Computed values

- Al2O3 [R-3c], corundum structure, uniaxial compression along [0001], all other stress components relaxed: DFT-r2SCAN (remark: past the first instability in r2SCAN) compressive Cauchy stress at a compressive strain of 24% 119.4 GPa, compressive Cauchy stress at a compressive strain of 26% 131.4 GPa, compressive Cauchy stress at a compressive strain of 28% 143.7 GPa, compressive Cauchy stress at a compressive strain of 30% 159.4 GPa
- gas-phase reaction Si(CH3)3(NHSi(CH3)3) + cyclo[OSiH2OSiH2] → Si(CH3)3(NHSiH2OSiH2OSi(CH3)3), second reactant: a molecular model of a siloxane ring of two Si; surface modeled: silica: PBE0-D3(BJ)//ωB97X-D3(BJ) (remark: not checked against measurements) reaction enthalpy ΔH_r (298 K) -162.1 kJ mol⁻¹
- gaseous Fe(CO)3(NMe3), name: tricarbonyl(trimethylamine)iron: ωB97M-V//ωB97X-D3(BJ) Fe 3d character of the vertically ionized orbital 54 %, C 2p character of the vertically ionized orbital 22 %, O 2p character of the vertically ionized orbital 16 %, hole-orbital RMS radius (vertical ionisation) 1.7 Å
- bare W(110), (cyclopentadienyl)tris(dimethylamido)hafnium adsorbed on a full inhibitor layer of isopropanol (bound by iPrOH → C3H7O* + ½ H2; 4.0 per nm²), 1.48 nm² cell: rev-vdW-DF2//r2SCAN+rVV10 (remark: not checked against measurements) energy of molecular adsorption, with negative values meaning bound -0.66 eV